Computed values

We ran the RPA on a reaction (on r²SCAN's orbitals, with some energies from r²SCAN) on ScAsTe (Pnma) (remark: with the correction of another form of a product) and found that its RPA-calculated energy liberated on incorporation of O2 is 9.13 eV per molecule.

When AgHg2GaSe4 (I-42m) is calculated with the RPA on a reaction (on r²SCAN's orbitals), the RPA-calculated energy liberated on incorporation of O2 is 4.53 eV per molecule.

We ran the RPA on a reaction (on r²SCAN's orbitals) on BiSbTe3 (R3m) and found that its RPA-calculated energy liberated on incorporation of O2 is 4.34 eV per molecule.

We ran the RPA on a reaction (on r²SCAN's orbitals) on Ga2GeSe (I-42d) and found that its RPA-calculated energy liberated on incorporation of O2 is 7.13 eV per molecule.

We ran the RPA on a reaction (on r²SCAN's orbitals) on Ca2CdP2 (Cmc21) and found that its RPA-calculated energy liberated on incorporation of O2 is 9.09 eV per molecule.

We ran the RPA on a reaction (on r²SCAN's orbitals) on YBiTe3 (R3m) and found that its RPA-calculated energy liberated on incorporation of O2 is 8.50 eV per molecule.

We ran the RPA on a reaction (on r²SCAN's orbitals, with some energies from r²SCAN+rVV10) on tetragonal thallium indium telluride (remark: with the correction of another form of a product) and found that its RPA-calculated energy liberated on incorporation of O2 is 4.46 eV per molecule.

We ran the RPA on a reaction (on r²SCAN's orbitals) on LaCuSi (P63/mmc) (reaction: uptake_O2) and found that its RPA-calculated energy liberated on incorporation of O2 is 11.05 eV per molecule.

We ran the RPA on a reaction (on r²SCAN's orbitals, with some energies from r²SCAN+rVV10) on AgSbS (Pnma) (remark: with the correction of another form of a product) and found that its RPA-calculated energy liberated on incorporation of O2 is 5.62 eV per molecule.